Simulation summary

Mn6Fe3Co2Ge (space group Cmmm) by r²SCAN (remark: doubtful: it includes the strain energy of another functional's geometry) → formation energy from the elements 0.0 eV atom⁻¹
U2Ru2Sn (space group P4/mbm) by r2SCAN+SOC → N(E) within ~0.2 eV of EF 1.770 states/eV per atom
Sr2P (space group R-3m), (11-20) surface, 8.8 Å film by MS-B86bl (remark: doubtful: it includes the strain energy of another functional's geometry) → surface formation energy 0.5 J m-2
In5Ga3Te4Se4 (space group P3m1), As substituting for Se (site 2 of 4), 1 in 12 by BLYP+D3(BJ) (remark: doubtful: it includes the strain energy of another functional's geometry) → substitutional energy 1.1 eV